Computed values

With r2SCAN, we obtain for Sr$_{2}$PdTiO$_{6}$ (P$\bar{6}$2c, no. 190) an electronic permittivity of 6.21, a lowest optical vibration of -53 cm⁻¹, a highest vibration at Γ, with the longitudinal shift of 817 cm⁻¹, a largest principal refractive index of 2.62 and a largest principal Born charge of Ti of 8.06 e.